DFT results

1. V₃P₆O₂₀ [C222₁]: r2SCAN+U me* along a 26 m_e
2. NaCaRuCl6 [P-31c]: r2SCAN+rVV10 electron effective mass in the ab plane 39 m_e, electron effective mass along c 21 m_e
3. fergusonite HoNbO₄: r²SCAN conduction-band effective mass at 8° from the c axis 1.2 m_e, effective mass of electrons at an angle of 8° to the normal of the (100) plane 2.0 m_e, electron effective mass along [010] 5.1 m_e
4. Mg₂MnN₂ [C2/m]: r²SCAN electron effective mass at 7° from [101̄] 0.92 m_e, electron effective mass along [010] 1.5 m_e, electron effective mass at 20° from [101] 3.6 m_e
5. NaHf₂(AsO₄)₃ [R3̄c]: r²SCAN electron effective mass in the ab plane 0.51 m_e, electron effective mass along c 0.69 m_e
6. Na₃Y₂ScTe₆ [C2/m]: r2SCAN+rVV10 electron effective mass along [010] 0.48 m_e, electron effective mass along a direction 4° from [100] 0.51 m_e, electron effective mass along a direction 4° from the reciprocal axis c* 0.81 m_e
7. Li2SrSiO4 [P3121]: r²SCAN electron effective mass in the ab plane 0.67 m_e, electron effective mass along c 0.68 m_e
8. Co2Ti3V(PO4)6 [P1]: r2SCAN+U electron effective mass at 8° from [111] 11 m_e, electron effective mass at 3° from [011̄] 47 m_e
9. Bi3NbO7 [P-1]: r²SCAN electron effective mass at 14° from [111] 1.1 m_e, electron effective mass at 10° from [11̄1] 1.5 m_e, electron effective mass at 5° from [101̄] 2.2 m_e
10. C₆H₆N₄Ni [Pbcn]: r2SCAN+rVV10 electron effective mass along [010] 0.76 m_e, me* along a 1.0 m_e
11. Rb₄YNp₃S₈ [R3̄m]: r2SCAN+rVV10 electron effective mass in the ab plane 0.41 m_e, electron effective mass along c 0.73 m_e
12. TlCoScCl6 [C2]: r2SCAN+U+rVV10 electron effective mass along a direction 3° from [100] 27 m_e
13. C₁₇H₁₇N₃O₄ [P1]: r2SCAN+rVV10 effective electron mass along a direction 8° from [010] 3.9 m_e, electron effective mass along a direction 6° from [100] 5.5 m_e, electron effective mass along a direction 5° from the reciprocal axis c* 19 m_e
14. KIn₅Br₆ [C2/m]: r2SCAN+rVV10 electron effective mass at 12° from [101̄] 0.36 m_e, electron effective mass along [010] 0.38 m_e, electron effective mass at 12° from [101] 0.40 m_e
15. C₁₆H₁₉NO₂ [P2₁]: r2SCAN+rVV10 electron effective mass along [010] 2.4 m_e, electron effective mass along a direction 7° from [100] 4.7 m_e, electron effective mass along a direction 7° from the reciprocal axis c* 24 m_e
16. CdRhF₆ [R3̄]: r²SCAN electron effective mass in the ab plane 20 m_e, electron effective mass along c 8.9 m_e